At the r2SCANh level, Ti2IrO6 [P42/mnm] shows a V/N of 10.5 Å³ per atom.
At the r2SCAN+rVV10 level, Mg3As2 [I-42d] shows an energy above the lowest-energy combination of other phases of 31 meV atom⁻¹.